Computed values

A W interstitial (W_i) in AsGa was studied in HSE06 (remark: a lower state may be missing; spin-orbit coupling matters here, and is left out; less sure for a partly filled d or f shell; a charge may not be stable; this method missed its lab check), where its transition level ε(+3/+2) measured from the VBM equals 0.03 eV and its transition level ε(+3/+2) measured down from the CBM equals 1.33 eV.
An O atom (bonded to 2 In and 1 Ga; 3.29 Å from the defect) at an O vacancy (charge 0; the missing O was bonded to 2 In and 1 Ga; nearest metals Ga at 1.7 Å, In at 1.9 Å, In at 2.0 Å, Ga at 3.7 Å and In at 3.7 Å) in amorphous indium-gallium oxide (1:1 In:Ga) was studied in HSE06 on r2SCAN geometries (remark: such values missed their lab check; a learned potential made the glass; the structure isn't a minimum in HSE06), where its C_Q(¹⁷O) equals 5.07 MHz.